Calculated properties

formula  system  theory  remark  result
RuOF2 adsorbed on Ru(0001)  -  detailed balance with unit sticking on RPBE//rev-vdW-DF2  the same calculation in rev-vdW-DF2 missed its lab check on binding energies; some starts fell apart, so it may be short-lived  log10 of the desorption rate constant in s⁻¹ (200 °C) -12.5; log10 of the desorption rate constant in s⁻¹ (300 °C) -7.2; log10 of the desorption rate constant in s⁻¹ (400 °C) -3.6
amorphous HfO2 with 6.7×10¹⁴ OH/cm²  reaction [C4H9S]* + Hf(MeCp)2Me2 → Me* + [C4H9S]Hf(MeCp)2Me (Hf(MeCp)2Me2 = dimethylbis(methylcyclopentadienyl)hafnium) at a full inhibitor layer of butanethiol (bound by BuSH + OH* → C4H9S* + H2O; 3.3 per nm²), lateral cell area: 1.19 nm²  HSE06-D3(BJ)//r2SCAN+rVV10  not checked against measurements; one patch of a glass that a learned potential made; the separated products may be too high  reaction energy (from the separated reactants to the separated products) 0.45 eV